{"formula": "ZrTiVMn3", "sg": "P63mc", "case": "double counting: fixed, bands: pbesol, kelvin: 600", "xc": "PBEsol+DMFT at 600 K with a fixed double counting, paramagnetic", "energy gap from paramagnetic DMFT [eV]": 0.0, "DMFT quasiparticle mass enhancement m*/m_b": 1.80, "DMFT electronic specific heat coefficient per formula unit [mJ/(mol K²)]": 39.1, "maximum persistent local magnetic moment along one axis in the paramagnetic state (DMFT) [μ_B]": 0.90, "largest single-axis instantaneous local moment from dynamical mean-field theory [μ_B]": 2.30}
{"formula": "CsCl-type strontium telluride", "xc": "r2SCAN+rVV10", "G [GPa]": 16, "Young modulus [GPa]": 43}
{"formula": "monoclinic Nb2 O7 Si1", "sg": "P2, no. 3", "xc": "r2SCAN+rVV10", "magnetization M [Bohr magnetons per atom]": 0.00}
{"formula": "tetragonal Ag2 Mg1 Se4 Sn1", "sg": "I-42m, no. 121", "xc": "a photovoltaic cell's simulation (drift-diffusion, with HSE06's gap and AMSET on r2SCAN's bands)", "photovoltaic efficiency η in sunlight [%]": 12.1, "J–V curve fill factor under solar irradiation [%]": 67, "I_sc per watt of incident sunlight [mA/W]": 461, "open-circuit voltage under solar illumination [V]": 0.39}
{"formula": "orthorhombic Cu1 Ti2 Zr1", "sg": "Cmcm, no. 63", "xc": "DFT (r2SCAN)", "density [g/cm^3]": 5.97, "formation energy ΔE_cp relative to the most competing phases [meV/atom]": 86, "cohesive energy [eV per atom]": 4.74, "N(E_F) [per eV per atom]": 1.06}
{"formula": "tetragonal Ni6 Si1 V1", "sg": "P4/mmm, no. 123", "xc": "DFT (r2SCAN)", "bulk modulus K [GPa]": 238}
{"formula": "orthorhombic H3 Ir1 O3", "sg": "P2_12_12_1, no. 19", "xc": "DFT (r2SCAN)", "G [GPa]": 52, "Young modulus [GPa]": 134}
{"formula": "cubic Mg1 Mo2 O4", "sg": "Fd-3m, no. 227", "xc": "r2SCAN+U", "cell volume per atom [Å3/atom]": 12.1}
{"formula": "rhombohedral B1 F3 H3 N1", "sg": "R3m, no. 160", "xc": "r2SCAN+rVV10", "magnetization M [Bohr magnetons per atom]": 0.00}
{"formula": "orthorhombic Mg3 Na2 Pb2", "sg": "Pmma, no. 51", "xc": "DFT (r2SCAN)", "cell volume per atom [Å3/atom]": 28.5}
{"formula": "cubic B3 In2", "sg": "Fm-3, no. 202", "xc": "DFT (r2SCAN)", "ΔE_f [eV per atom]": 0.41}
{"formula": "Ir3Pt2P2", "sg": "Cmcm", "case": "compare: mixture", "xc": "BEEF-vdW", "BEEF-vdW formation energy [eV per atom]": -0.335, "Bayesian error estimate for the energy of formation (BEEF-vdW) [eV per atom]": 0.087, "ensemble error estimate for the energy with respect to the mixture of competing phases [meV/atom]": 24, "ensemble probability of stability against decomposition into its competing phases [%]": 50}
{"formula": "CuGa3P2S2", "sg": "P-4m2", "xc": "r2SCAN+rVV10", "magnetization M [Bohr magnetons per atom]": 0.00}
{"formula": "orthorhombic In1 O5 Ti1 Y1", "sg": "Cmc2_1, no. 36", "xc": "DFT (r2SCAN)", "cell volume per atom [Å3/atom]": 12.3}
{"formula": "trigonal scandium fluoride", "sg": "P-31c, no. 163", "xc": "DFT (r2SCAN)", "ΔE_f [eV per atom]": -4.24, "expt.": "ScF3 (ReO3 type, Pm-3m): formation enthalpy -1585.3 kJ/mol (298 K)"}
{"formula": "zincblende cobalt(II) oxide", "xc": "r2SCAN+U", "bulk modulus K [GPa]": 144, "expt.": "CoO (halite, Fm-3m): bulk modulus 191 GPa (static compression)"}
{"formula": "orthorhombic Ca1 Fe2 O3", "sg": "Pmmn, no. 59", "xc": "r2SCAN+U", "cell volume per atom [Å3/atom]": 13.5}
{"formula": "Y2ZrGeTe6", "sg": "P63/mcm", "xc": "r2SCAN+rVV10", "density [g/cm^3]": 5.29, "formation energy ΔE_cp relative to the most competing phases [meV/atom]": 142, "cohesive energy [eV per atom]": 4.41}
{"formula": "Zr3Nb2PtSn2", "sg": "I4/m", "xc": "DFT (r2SCAN)", "cell volume per atom [Å3/atom]": 20.3}
{"formula": "orthorhombic Cd1 K4 O3", "sg": "Imm2, no. 44", "xc": "r2SCAN+rVV10", "magnetization M [Bohr magnetons per atom]": 0.00}
{"formula": "AcCoNi4", "sg": "P-6m2", "xc": "DFT (PBEsol)", "ΔE_f [eV per atom]": -0.12}
{"formula": "triclinic Bi2 Co1 Pb2 Pd5 Se4", "sg": "P1, no. 1", "xc": "DFT (r2SCAN)", "remark": "the magnetic order is undecided", "magnetization M [Bohr magnetons per atom]": 0.12}
{"formula": "Mn5Fe2S8", "sg": "Aea2", "xc": "DFT (r2SCAN)", "density [g/cm^3]": 3.34, "formation energy ΔE_cp relative to the most competing phases [meV/atom]": 32, "cohesive energy [eV per atom]": 4.17}
{"formula": "rhombohedral Co9 Mn1 Si2 Tm5 Zr1", "sg": "R3m, no. 160", "xc": "PBEsol+DMFT at 600 K with a fixed double counting", "remark": "4f levels left out", "magnetic-ion PDOS normalized to the total DOS at the poorer DMFT gap edge (0 when the gap is absent or determined by a wide band) [%]": 0.00}
{"formula": "hexagonal B2 Pd3", "sg": "P6_3/mmc, no. 194", "xc": "DFT (r2SCAN)", "cell volume per atom [Å3/atom]": 11.9}
{"formula": "orthorhombic Bi1 Fe4 O9 Tl1", "sg": "Pmc2_1, no. 26", "xc": "DFT (r2SCAN)", "density [g/cm^3]": 6.51, "formation energy ΔE_cp relative to the most competing phases [meV/atom]": 76, "cohesive energy [eV per atom]": 4.63}
{"formula": "monoclinic Cu1 O5 Ta1 Ti1", "sg": "C2/m, no. 12", "xc": "hybrid DFT (HSE06)", "theoretical direct gap E_g^dir [eV]": 2.60}
{"formula": "triclinic C1 V1 Zn1", "sg": "P-1, no. 2", "xc": "DFT (r2SCAN)", "ΔE_f [eV per atom]": -0.32}
{"formula": "monoclinic Ga1 La1 O5 Si1", "sg": "C2/c, no. 15", "case": "no spin", "xc": "DFT (r2SCAN)", "density [g/cm^3]": 5.51, "cohesive energy [eV per atom]": 6.23}
{"formula": "Hg4ThSe7", "sg": "C2", "xc": "r2SCAN+rVV10", "magnetization M [Bohr magnetons per atom]": 0.00}
{"formula": "trigonal magnesium telluride", "sg": "P-3m1, no. 164", "xc": "r2SCAN+rVV10", "density [g/cm^3]": 3.81, "formation energy ΔE_cp relative to the most competing phases [meV/atom]": 66, "cohesive energy [eV per atom]": 3.12, "expt.": "MgTe (phase not stated): density 3.86 g/cm³ (hexagonal), cohesive energy 571 kJ/mol (heats of formation)"}
{"formula": "triclinic B1 F6 Ni1", "sg": "P1, no. 1", "xc": "r2SCAN+U", "ΔE_f [eV per atom]": -2.40}